Compound & Space group & Case & Method & Result \\
\hline
Hf2SiGe & Pmmm & - & rev-vdW-DF2 & average DOS within approximately ±0.2 eV of the Fermi level 0.430 states/eV per atom; ⟨vF⟩ 4.864 10⁵ m/s \\
BiSnAu & I4mm & - & N12-SX & average DOS within approximately ±0.2 eV of the Fermi level 0.324 states/eV per atom \\
Y₄SeTe₅ & C2/m & lattice fixed to that of Y₄STe₅ & DFT-r2SCAN & average DOS within approximately ±0.2 eV of the Fermi level 0.103 states/eV per atom; Voigt–Reuss–Hill shear modulus 21.68 GPa; Young's modulus (Voigt–Reuss–Hill average) 54.68 GPa; Hill-averaged Poisson ratio 0.261; longitudinal sound velocity vl (polycrystalline) 3.535 km/s; polycrystalline transverse sound velocity 2.010 km/s \\
La4Co2ZnCd2 & Pm & +3% biaxial strain in the (001) plane & DFT-r2SCAN & average DOS within approximately ±0.2 eV of the Fermi level 0.718 states/eV per atom; strain energy Es 8.729 meV per atom; average in-plane stress (tensile positive) 1.936 GPa \\